Computed values

TaNbCo4B4 in Cmmm, #65
functional: r2SCAN
mean bond length at the Ta site for 16-fold coordination: 2.621 Å